Within r2SCAN, RuAl (CsCl prototype), Σ5 (210)[001] symmetric tilt grain boundary, interstitial O (one solute atom per 1.19 nm²) (remark: not checked against measurements; the host has moments that may be an artifact) is found to have a solute-induced change in the work of separation per solute atom in the Rice-Wang model, solute staying where cleavage leaves it (negative = embrittling) of -1.52 eV, an areal change in separation energy caused by the solute, with no solute rearrangement to other sites on the fracture surface of -0.20 J m⁻² and a free surface segregation energy of an interstitial solute relative to bulk RuAl, solute left in place on cleaving (< 0 when bound) of -2.25 eV. N at the Rh(111)/β-Si₃N₄(0001) coincidence interface (one solute atom per 1.56 nm², matched at 25:3 surface cells, rotated by 30°, Si3N4 strained by 2% and 2%) was studied in RPBE (remark: the same calculation in r2SCAN missed its lab check; an idealized interface, with no sites tried inside the Si3N4), where its solute-induced change in the work of separation per solute atom in the Rice-Wang model, solute on the Rh side after fracture (negative = embrittling) equals -0.89 eV. Within RPBE, In-doped Σ3 (112)[11̄0] symmetric tilt grain boundary of fcc Cu (one solute atom per 0.63 nm²) (remark: only its sign in r2SCAN was checked against measurements) is found to have a Rice-Wang embrittlement energy per solute atom, signed negative for embrittlers and positive for cohesion enhancers, solute at its lowest-energy site on either fracture surface of -0.74 eV. Within PBEsol, Al-for-Ni substitution at the Σ11 (113)[11̄0] symmetric tilt grain boundary in cubic fluorite-type NiSi₂ (one solute atom per 0.72 nm²) (remark: not checked against measurements) is found to have a Rice-Wang embrittlement energy per solute atom, signed negative for embrittlers and positive for cohesion enhancers, solute at its lowest-energy site on either fracture surface of -1.39 eV. Mo-doped Σ3 (112)[11̄0] symmetric tilt grain boundary of fcc Rh (one solute atom per 0.71 nm²) was studied in RPBE (remark: only its sign in r2SCAN was checked against measurements), where its Rice-Wang embrittlement energy per solute atom, signed negative for embrittlers and positive for cohesion enhancers, solute at its lowest-energy site on either fracture surface equals -0.25 eV. Within PBEsol, titanium substituted for silicon at the coincidence interface between silicon-terminated CoSi₂(111) and beta-Si₃N₄(0001) (one solute atom per 0.49 nm², matched at 4:1 surface cells, rotated by 0°, Si3N4 strained by -1.2% and -1.2%) (remark: the same calculation in r2SCAN missed its lab check; an idealized interface, with no sites tried inside the Si3N4; the fracture surfaces are metastable; includes a transfer of charge that parted faces wouldn't have) is found to have a ΔW_sep per solute atom (Rice-Wang), solute on the Si₃N₄ fracture surface, negative for embrittlement of 0.28 eV. Within RPBE, boron at the coincidence-lattice interface of iridium (111) with the nitrogen-terminated (111) face of TiN (one solute atom per 1.02 nm², matched at 16:13 surface cells, rotated by 13.9°, TiN strained by 0.8% and 0.8%) (remark: the same calculation in r2SCAN missed its lab check; an idealized interface, with no sites tried inside the TiN) is found to have a solute-induced change in the work of separation per solute atom in the Rice-Wang model, solute on the Ir side after fracture (negative = embrittling) of -0.25 eV. Within RPBE, Al-substituting Sn at the [001] symmetric tilt Σ5 (310) grain boundary in CsCl-type NiAl (one solute atom per 0.78 nm²) (remark: not checked against measurements) is found to have a Rice-Wang embrittlement energy per solute atom, signed negative for embrittlers and positive for cohesion enhancers, solute at its lowest-energy site on either fracture surface of -0.99 eV. Within PBEsol, H at the Cu(111)‖3C-SiC(111) coincidence interface, SiC being Si-terminated (one solute atom per 0.72 nm², matched at 13:9 surface cells, rotated by 13.9°, SiC strained by -1.4% and -1.4%) (remark: the same calculation in r2SCAN missed its lab check; an idealized interface, with no sites tried inside the SiC; the conductor would break within itself first; includes a transfer of charge that parted faces wouldn't have) is found to have a ΔW_sep per solute atom (Rice-Wang), solute on the SiC fracture surface, negative for embrittlement of -1.67 eV. N segregant at the Σ3 (112)[11̄0] STGB in bcc Mo (one solute atom per 0.73 nm²) was studied in RPBE (remark: only its sign in r2SCAN was checked against measurements), where its solute-induced change in the work of separation per solute atom in the Rice-Wang model, solute staying where cleavage leaves it (negative = embrittling) equals -0.55 eV. Within PBEsol, interstitial O at the coincidence interface of B20 CoSi(001) with Ta-terminated WC-type TaN(0001) (one solute atom per 1.54 nm², matched at 8:21 surface cells, rotated by 0°, TaN strained by -0.5% and -1.5%) (remark: the same calculation in r2SCAN missed its lab check; an idealized interface, with no sites tried inside the TaN; the interface was relaxed in a higher electronic state; the conductor would break within itself first) is found to have a ΔW_sep per solute atom (Rice-Wang), solute on the CoSi fracture surface, negative for embrittlement of -0.22 eV. Within PBEsol, Al-substituting Cu at the [001] symmetric tilt Σ5 (310) grain boundary in CsCl-type IrAl (one solute atom per 0.85 nm²) (remark: not checked against measurements) is found to have a Rice-Wang embrittlement energy per solute atom, signed negative for embrittlers and positive for cohesion enhancers, solute at its lowest-energy site on either fracture surface of 0.75 eV.